DFT results

Q: What does LAK on r2SCAN geometries give for an O atom (bonded to 1 In, 1 Ga and 2 Zn at 1.88 to 2.25 Å) in amorphous In-Ga-Zn oxide (In:Ga:Zn = 2:2:1) (defect-free, quenched sample 2) (remark: such values missed their lab check; a learned potential made the glass)?
A: The quadrupole coupling C_Q of ¹⁷O is -1.87 MHz.